Computed values

Q: What does LAK on r2SCAN geometries give for an O atom (bonded to 1 In and 2 Zn at 1.89 to 2.07 Å) in low-density amorphous structure of InGaZnO₄ at 5.24 grams per cubic centimetre (defect-free, quenched sample 4) (remark: such values missed their lab check; a learned potential made the glass)?
A: The ¹⁷O quadrupolar coupling constant C_Q is 5.68 MHz.